When the reaction SiCl3* → SiCl2* + Cl* on Si-terminated ZrSi2(021) (axes c < a < b) is calculated with harmonic transition-state theory on RPBE//rev-vdW-DF2 (remark: the barrier may be too low, as DFT didn't follow the whole path), the log10 of the forward rate constant in s⁻¹ (200 °C) is 7.1, the log10 of the forward rate constant in s⁻¹ (300 °C) is 8.0, the log10 of the forward rate constant in s⁻¹ (400 °C) is 8.6 and the log10 of the backward rate constant in s⁻¹ (300 °C, per site at unit coverages) is 2.5.
We ran r²SCAN+rVV10//rev-vdW-DF2 on scission of SiHCl* into SiCl* and H* on the (011) face of PtSi terminated by Si (axes b < a < c) (remark: not checked against measurements) and found that its reaction energy (each species adsorbed separately) is -0.59 eV.
We ran r²SCAN + transition-state theory with r²SCAN vibrations on interstitial Si in VSi2 (P6222) (remark: this method missed its lab check on diffusion in compounds) and found that its log10 of the defect's own diffusion coefficient in cm²/s at 300 °C (in the basal plane) is -9.1.
When the reaction B2H6 → B2H6* (in which its B-H bond parts) on a-Al<sub>2</sub>O<sub>3</sub> (7.2 OH/nm²) (1.11 nm² cell) is calculated with rev-vdW-DF2//r²SCAN+rVV10 (remark: not checked against measurements; one patch of a glass that a learned potential made; other bonds change too; the slab has a lower form), the reaction energy (from the separated reactants to the adsorbed products) is -0.90 eV.
When thermal ALD of Rh on Rh(111) from Rh(hfac)(CO)2, then (CH3)2NNH2 (doses: 10 Pa for 2 s then 100 Pa for 10 s, with 5 s purges, hfac: hexafluoroacetylacetonate) is calculated with a mean-field microkinetic model on rev-vdW-DF2 (worse than guessing on published processes) (remark: this model missed its lab check; the model has no sink for the precursor's carbon, so any that stays limits growth; rests on which adsorbates are assumed to crowd each other; the precursor may go on decomposing, so the real window may end far lower; the film may be impure), the lowest temperature of the ALD window (scanned from 50 to 400 °C) is 400 °C.
When the gas-phase reaction Rh(acac)(chd) + H2 → RhH(chd) + Hacac (acac: acetylacetonato, chd: 1,3-cyclohexadiene) is calculated with transition-state theory on PBE0-D3(BJ) (remark: not checked against measurements; the saddle lies below the separated products; oxidative addition wasn't searched), the log10 of the rate per molecule in s⁻¹ under 100 Pa of the co-reactant (200 °C) is -6.6, the log10 of the rate per molecule in s⁻¹ under 100 Pa of the co-reactant (300 °C) is -3.9 and the log10 of the rate per molecule in s⁻¹ under 100 Pa of the co-reactant (400 °C) is -2.7.
When the polar Pca2₁ phase of Hf<sub>0.75</sub>Zr<sub>0.25</sub>O<sub>2</sub> with 6.25 cat.% Sr and compensating vacancies on 3.12% of O sites (stress-free, one quasi-random Hf23Zr7Sr2O62 cell) is calculated with DFT (LDA), the mean static permittivity (at fixed strain) is 22.0, the static permittivity along the long axis a (at fixed strain) is 19.9, the static permittivity along b (at fixed strain) is 22.7 and the static permittivity along the polar axis c (at fixed strain) is 23.2.
When the Σ59 (553)[1-10] symmetric tilt grain boundary in bcc Mo is calculated with r²SCAN + Landauer transport (remark: this method missed its lab check; may not be converged), the specific resistance is 0.950 fΩ m², the mean electron reflection probability is 53.3 % and the Landauer conductance per area is 0.5613 ×10¹⁵ S/m².
We ran HSE06 + transition-state theory with r²SCAN prefactors on oxygen vacancy in amorphous indium–gallium oxide (In:Ga atomic ratio 3:1) (180-atom sample no. 7) (remark: a learned potential made the glass; not checked against measurements) and found that its activation energy of the defect's diffusivity (charge +2, 100 to 400 °C) is 1.50 eV and its log10 of the diffusivity's Arrhenius prefactor in cm²/s (charge +2, 100 to 400 °C) is -3.3.
We ran r²SCAN ΔSCF on r²SCAN+rVV10 geometries on an O atom (in CH2O2; bonded to H and C; donating an H bond to O) of reacted HCOOH (turned into C2H5O2 (with CH3 from the slab, on Si)) on TMS-functionalized α-cristobalite SiO<sub>2</sub>(101) with 2.4 O-TMS and 2.4 OH per nm² (coverage 0.61 per nm²) (remark: its lab check passed, but had no case like this; one of several forms of this termination; other products may be lower) and found that its core-level O 1s binding energy (from the vacuum level of the adsorbate-free surface, calibrated to one measured line) is 537.66 eV, its core-level O 1s binding-energy shift (relative to the substrate's own line) is 0.39 eV, its initial-state part of the O 1s shift (relative to the substrate's own line) is -0.09 eV and its final-state (screening) part of the O 1s shift (relative to the substrate's own line) is 0.48 eV.
We ran optB88-vdW//rev-vdW-DF2 on the decomposition of surface-bound BBB to surface-bound B2 and boron adatom on Ir(211) (remark: not checked against measurements) and found that its reaction energy (each species adsorbed separately) is -0.87 eV.
When a TiO<sub>2</sub>/HfO<sub>2</sub> superlattice (rutile phase, (001) stacking) (1 and 3 cation planes in turn, stress-free, space group Cmmm, the ideal rutile cell's axes a ≤ b) is calculated with DFT (LDA) (remark: the same calculation in r2SCAN+rVV10 missed its lab check; undoped rutile TiO2 comes out much too soft), the soft-mode frequency along a is 174 cm-1, the soft-mode frequency along b is 174 cm-1, the soft-mode frequency along c is 87 cm-1, the soft-mode share of the ionic permittivity along a is 0.39, the soft-mode share of the ionic permittivity along b is 0.39 and the soft-mode share of the ionic permittivity along c is 0.24.
We ran r²SCAN+rVV10 on the reaction Ge2H6(g) → GeH3* + GeH3* (dissociative adsorption; the two halves go to facing atoms of two dimer rows) at whichever two nearby dimer atoms give the lowest path (bare Ge and bare Ge) on clean Ge(001)-(2×1) under −3.0% biaxial strain (2.41 nm² cell) and found that its Ge-Ge distance at the transition state (a bond that the reaction forms, shorter of two) is 2.72 Å, its Ge-Ge distance at the transition state (a bond that the reaction forms, longer of two) is 2.92 Å, its Ge-Ge distance at the transition state (a bond that the reaction breaks) is 2.69 Å and its lower bound on the transition state's imaginary frequency is 116 cm-1.
We ran r²SCAN-D4//ωB97X-D3(BJ) on the gas-phase dipolar dissociation e⁻ + Cr(OH) → Cr⁺ + OH⁻ + e⁻ (remark: not checked against measurements) and found that its thermochemical threshold energy at 0 K is 9.37 eV.
When gaseous Cr(CO)2 (name: dicarbonylchromium) is calculated with binary-encounter-Bethe (BEB) theory on Hartree-Fock orbitals with an ωB97M-V threshold (remark: not checked against measurements; Hartree-Fock's electronic state may differ from DFT's; spin-contaminated), the peak total electron-impact ionization cross section is 9.38 Å² and the electron energy at the peak of the ionization cross section is 90 eV.
When the ligand transfer F* + TiCl4 → Cl* + TiFCl3, which hands Cl to the added Al atom (originally bonded to 5 F) on α-AlF<sub>3</sub>(01-12) with a single AlF<sub>3</sub> ad-unit (1.92 nm² cell) is calculated with RPBE//r²SCAN+rVV10 (remark: r2SCAN+rVV10 missed its lab check on barriers; a higher saddle may lie on the way; a lower path may exist; the barrier may be largely the molecule's release from another site), the activation barrier (from the adsorbed state) is 0.65 eV, the transition-state energy (relative to the separated reactants) is 0.69 eV, the reverse barrier (from the adsorbed products) is 1.05 eV and the overall barrier (largest rise from any state to a later one, desorption included) is 0.69 eV.
We ran r²SCAN+rVV10 on the reaction N-H* + SiH(NMe2)3 → N-SiH(NMe2)2* + HNMe2 (first ligand exchange) on β-Si<sub>3</sub>N<sub>4</sub>(0001) substrate with reactive-site densities of 6.0 NH<sub>2</sub>/nm² and 6.0 NH/nm² (1.50 nm² cell) and found that its Bader charge of the reacting H atom at the transition state is 0.48 e and its Bader charge of the reacting Si atom at the transition state is 3.08 e.
We ran binary-encounter-Bethe (BEB) theory on Hartree-Fock orbitals with an ωB97M-V threshold on gaseous SeHMe (name: hydrido(methyl)selenium) (remark: not checked against measurements) and found that its total electron-impact ionization cross section at 10 eV is 0.270 Å², its total electron-impact ionization cross section at 12 eV is 0.776 Å², its total electron-impact ionization cross section at 15 eV is 1.81 Å², its total electron-impact ionization cross section at 20 eV is 3.63 Å², its total electron-impact ionization cross section at 30 eV is 5.97 Å² and its total electron-impact ionization cross section at 50 eV is 7.59 Å².
When H in an interstitial position (H<sub>i</sub>) in diamond (C) (net spin 0 μB at charge +1 and 1 μB at charge 0) is calculated with DFT-r2SCAN (remark: such values missed their lab check), the emission width at 0 K (electron capture at charge +1) is 0.71 eV and the emission width at 0 K (hole capture at charge 0) is 0.15 eV.
When the reaction [C4H7O]* + Ru(tmm)(CO)3 → [C4H7O]Ru(tmm)(CO)2* + CO (Ru(tmm)(CO)3 = tricarbonyl(trimethylenemethane)ruthenium) at a full inhibitor layer of butanal (bound by butanal → C4H7O* + H*; 3.8 per nm²) on bare TiSi<sub>2</sub> (C54) (001) (1.57 nm² cell, gas at 10 Pa) is calculated with transition-state theory on optB88-vdW//r²SCAN+rVV10 (remark: not checked against measurements; from a constrained structure, not a true saddle; the constraint may raise the top; the slab has a lower form; with estimated vibrations), the Arrhenius activation energy of the reaction from the adsorbed state (250 °C) is 2.49 eV, the log10 of the rate constant of the reaction from the adsorbed state in s⁻¹ (250 °C) is -12.6, the log10 of the reverse rate constant in s⁻¹ (250 °C) is -4.1 and the log10 of the reaction probability per collision (250 °C) is -22.6.
When NiAs-type PtBi is calculated with DFT-r2SCAN, the lattice constant a is 4.379 Å and the lattice constant c is 5.544 Å. As measured, it has a = 4.315, c = 5.49 Å (NiAs type).
We ran ωB97M-V/C-PCM//B3LYP-D4 on Si–H bond cleavage in SiHF<sub>2</sub>-H by HF<sub>2</sub>⁻ in aqueous solution (3 further explicit waters, etchant at 1 mol/L, associative path) (remark: this method missed its lab check) and found that its Gibbs energy of the reactant complex relative to the separated reactants (25 °C) is 27.3 kJ/mol, its Gibbs energy of the first intermediate relative to the separated reactants (adduct, 25 °C) is -4.3 kJ/mol, its Gibbs energy of the second intermediate relative to the separated reactants (adduct, 25 °C) is 32.6 kJ/mol, its Gibbs energy of the third transition state relative to the separated reactants (Si-H breaks and H transfer, 25 °C) is 37.3 kJ/mol and its Gibbs energy of the product complex relative to the separated reactants (25 °C) is -119.2 kJ/mol.
When Ti-site-substituted CaTiO<sub>3</sub> in the perovskite structure (2 Zr per 8 f.u.) (one quasi-random cell, stress-free, space group P1) is calculated with DFT-PBEsol (remark: not checked against measurements; functionals give different space groups), the lowest zone-center optical phonon (40-atom cell, no LO-TO splitting) is 44 cm-1 and the highest zone-center optical phonon (40-atom cell, no LO-TO splitting) is 798 cm-1.
We ran r²SCAN+rVV10 on initially bare NiAl(110), after adsorbing 13.0 S per nm² (0.92 nm² cell) (remark: a rebuilt layer, which a real surface needn't reach) and found that its mean Bader charge before the modification (surface Ni bonded to 2 S of the added atoms) is -1.81 e, its mean Bader charge after the modification (surface Ni bonded to 2 S of the added atoms) is -0.56 e, its mean length of the intact back bonds to Al before the modification (surface Ni bonded to 2 S of the added atoms) is 2.427 Å and its mean length of the intact back bonds to Al after the modification (surface Ni bonded to 2 S of the added atoms) is 2.554 Å.
When cyclo-[C(CH(CH<sub>3</sub>)<sub>2</sub>)CHCHC(CH<sub>3</sub>)(O)CHCH] on Ru(10-15) is calculated with RPBE//rev-vdW-DF2 (remark: the same calculation in rev-vdW-DF2 missed its lab check), the formation energy (against CH4(g), H2O(g) and H2(g)) is 10.49 eV.
We ran transition-state theory on ωB97M-V//r²SCAN+rVV10 on the reaction imidazole → N2C3H3* + H* (by N-H scission) on a-HfO<sub>2</sub> (6.7 OH/nm²) (1.19 nm² cell, gas at 10 Pa) (remark: r2SCAN+rVV10 missed its lab check on sticking probabilities; one patch of a glass that a learned potential made; the product can fall back, so it assumes a further step that takes 1 s; with estimated vibrations) and found that its log10 of the net rate per site in s⁻¹, ignoring competing reactions (150 °C) is -6.9, its log10 of the net rate per site in s⁻¹, ignoring competing reactions (250 °C) is -5.7, its log10 of the net rate per site in s⁻¹, ignoring competing reactions (350 °C) is -5.9 and its log10 of the net rate per site in s⁻¹, ignoring competing reactions (450 °C) is -6.9.
When F adsorbed on free-standing single-layer InSe is calculated with r²SCAN+rVV10 (remark: the same atoms are lower as another defect; not checked against measurements), the binding energy of the free neutral atom to the sheet (positive if bound) is 2.27 eV.
When a Ga atom (bonded to 5 O at 1.82 to 2.12 Å) in a-InGaZnO<sub>4</sub> (cooling rate 270 K/ps) (defect-free, quenched sample 8) is calculated with LAK on r²SCAN geometries (remark: such values missed their lab check; a learned potential made the glass), the quadrupole coupling C_Q of ⁷¹Ga is 20.5 MHz.
We ran DFT-r2SCAN on C replacing N (CN) in sinoite (Si<sub>2</sub>N<sub>2</sub>O) (charge +1, C1 symmetry, atom: the defect's C, with 3 Si as neighbours) and found that its single-atom (Einstein) wavenumber (stiffest axis, with all other atoms held) is 866 cm-1, its single-atom (Einstein) wavenumber (middle axis, with all other atoms held) is 845 cm-1 and its single-atom (Einstein) wavenumber (softest axis, with all other atoms held) is 470 cm-1.
We ran r²SCAN-D4//ωB97X-D3(BJ) on the gas-phase ion-pair formation e⁻ + RuEt(CO) → RuEt⁻ + CO⁺ + e⁻ (remark: not checked against measurements) and found that its thermochemical threshold energy at 0 K is 15.81 eV.
We ran ωB97M-V//ωB97X-D3(BJ) on the gas-phase dissociative electron attachment e⁻ + EtCpH → C5H5 (SMILES [C]1=CC=CC1) + C2H5⁻ (parent molecule: 1-ethylcyclopentadiene) (remark: not checked against measurements) and found that its thermochemical threshold energy at 0 K is 4.80 eV.
When an O atom (bonded to 1 In and 2 Ga at 1.88 to 2.08 Å) in amorphous In-Ga-Zn-O (In:Ga:Zn = 2:2:1) (defect-free, quenched sample 7) is calculated with DFT-r2SCAN (remark: such values missed their lab check; a learned potential made the glass), the quadrupole coupling C_Q of ¹⁷O is 3.34 MHz and the field-gradient asymmetry η is 0.16.